compound, symmetry, functional, result
monoclinic In3MgBa2, Cm, r2SCAN, imaginary part of the interband dielectric function at 3 eV 13; imaginary part of the interband dielectric function at 5 eV 3.5
V2FePt, P4/mmm, r2SCAN, orbital-resolved DOS at EF for V 3d (eV⁻¹ per V atom) 1.05; orbital-resolved DOS at EF for Fe 3d (eV⁻¹ per Fe atom) 0.60; orbital-resolved DOS at EF for Pt 5d (eV⁻¹ per Pt atom) 0.25
monoclinic In5Pt3Mg, C2/c, r2SCAN, ρ × λ (worst axis) 14.1 ×10⁻¹⁶ Ω m²
rhombohedral AgInSe2O8, R-3, r2SCAN, dNN(Se–O) 1.62 Å; dNN(In–O) 2.16 Å; dNN(Ag–O) 2.90 Å